Simulation summary

According to HISS, B on Ga's site next to Li on Ga's site in wurtzite GaN in P63mc (net spin 1 μB at charge -1 and 0 μB at charge -2) (remark: from an extrapolated curve; such barriers missed their lab check, and real ones can be far lower) has a classical capture barrier from the configuration-coordinate curves (hole capture at charge -2) of 0.28 eV.
At the r2SCAN level, vanadium replacing Ga in beta-gallium sesquioxide (on Ga bonded to 6 O at 2.00 Å on average, magnetization 0 μB per cell at charge +2 and 1 μB per cell at charge +1, not the lowest-energy form at charge +2) (remark: the host also self-traps holes; such barriers missed their lab check, and real ones can be far lower) shows a classical capture barrier from the configuration-coordinate curves (hole capture at charge +1) of 0.01 eV and a Marcus capture barrier (hole capture at charge +1) of 0.02 eV.
At the HISS level, H in an interstitial position complexed with W replacing Hf in hafnium zirconate in Pc, No. 7 (total magnetization (μB): 1 for q = 0, 2 for q = -1, metastable minimum for q = -1) (remark: the carrier changes its orbital on the way; one vibration describes it poorly; such barriers missed their lab check, and real ones can be far lower) shows a classical capture barrier from the configuration-coordinate curves (electron capture at charge 0) of 0.00 eV and a Marcus capture barrier (electron capture at charge 0) of 0.00 eV.
According to HSE06, a vacant Ti site in anatase titanium(IV) oxide (total magnetization (μB): 1 for q = -1, 0 for q = -2, metastable minimum for q = -1) (remark: one charge is never the lowest (negative U); the carrier changes its orbital on the way; the host also self-traps holes; from an extrapolated curve; such barriers missed their lab check, and real ones can be far lower) has a classical capture barrier from the configuration-coordinate curves (hole capture at charge -2) of 0.00 eV.
According to HSE06, Sr replacing Zr in monoclinic zirconium(IV) oxide (total magnetization (μB): 2 for q = +2, 1 for q = +1, metastable minimum for q = +1) (remark: the same atoms are lower as another defect; from an extrapolated curve; such barriers missed their lab check, and real ones can be far lower) has a classical capture barrier from the configuration-coordinate curves (electron capture at charge +2) of 2.09 eV.
According to DD-r²SCAN, C on Si's site next to Ge on Si's site in beta-Si3N4 in P63/m (net spin 1 μB at charge -1 and 0 μB at charge -2) (remark: from an extrapolated curve; such barriers missed their lab check, and real ones can be far lower) has a classical capture barrier from the configuration-coordinate curves (hole capture at charge -2) of 1.99 eV.
At the HISS level, a vacant O site complexed with C replacing O in monoclinic hafnium(IV) oxide (O sites with 4 Hf ligands, mean bond length 2.20 Å, and 3 Hf ligands, mean bond length 2.08 Å, net spin moment 0 μB when the charge is 0 and 1 μB when it is -1) (remark: such barriers missed their lab check, and real ones can be far lower) shows a classical capture barrier from the configuration-coordinate curves (electron capture at charge 0) of 0.02 eV and a Marcus capture barrier (electron capture at charge 0) of 0.01 eV.
According to HISS, a vacant O site complexed with Zr replacing Si in α-quartz silicon(IV) oxide (overall spin moment 1 μB when the defect charge is +1, 0 μB when it is 0) (remark: one charge is never the lowest (negative U); such barriers missed their lab check, and real ones can be far lower) has a classical capture barrier from the configuration-coordinate curves (hole capture at charge 0) of 0.74 eV and a Marcus capture barrier (hole capture at charge 0) of 0.51 eV.
At the DD-r²SCAN level, O on C's site next to Sc on Si's site in 4H-SiC in P63mc (on the hexagonal site of C and the quasi-cubic site of Si, net spin 0 μB at charge +1 and 1 μB at charge 0) (remark: the carrier changes its orbital on the way; from an extrapolated curve; such barriers missed their lab check, and real ones can be far lower) shows a classical capture barrier from the configuration-coordinate curves (electron capture at charge +1) of 0.01 eV, a Marcus capture barrier (electron capture at charge +1) of 0.01 eV and a Marcus capture barrier (hole capture at charge 0) of 0.48 eV.
At the HISS level, Si on Al's site in α-Al2O3 in R-3c (net spin 1 μB at charge 0 and 0 μB at charge -1, in a metastable form at charge 0) (remark: it has rearranged away from the named sites; one charge is never the lowest (negative U); such barriers missed their lab check, and real ones can be far lower) shows a classical capture barrier from the configuration-coordinate curves (electron capture at charge 0) of 0.06 eV, a Marcus capture barrier (electron capture at charge 0) of 0.07 eV and a Marcus capture barrier (hole capture at charge -1) of 2.12 eV.
According to HISS, H in an interstitial position complexed with a vacant In site in indium gallium zinc oxide in P2/m, No. 10 (cation-ordered structure, In site coordinated by 6 O, average distance 2.19 Å, total magnetic moment 1 μB for q = +1 and 0 μB for q = 0) (remark: one charge is never the lowest (negative U); from an extrapolated curve; such barriers missed their lab check, and real ones can be far lower) has a classical capture barrier from the configuration-coordinate curves (hole capture at charge 0) of 0.02 eV.